DFT results

wurtzite AlN (space group P63mc), electrons | PBEsol on HSE06 bands | charge-carrier drift mobility μ at a temperature of 300 K: 770 cm2/V·s | μ<sub>w</sub> (300 K): 130 cm2/V·s | diffusivity D (T = 300 K): 20 cm²/s | momentum relaxation time at 300 K: 140 fs | acoustic-phonon resistivity share ρ<sub>ac</sub>/ρ to the nearest 5%: 55 | modeled (S²σ)_max at 300 K: 22 μW/(cm K²)
macedonite (PbTiO<sub>3</sub>), holes | PBEsol on HSE06 bands with spin–orbit coupling | charge-carrier drift mobility μ at a temperature of 300 K: 70 cm2/V·s | μ<sub>w</sub> (300 K): 73 cm2/V·s | diffusivity D (T = 300 K): 1.8 cm²/s | momentum relaxation time at 300 K: 23 fs | acoustic-phonon resistivity share ρ<sub>ac</sub>/ρ to the nearest 5%: 25 | modeled (S²σ)_max at 300 K: 7.3 μW/(cm K²)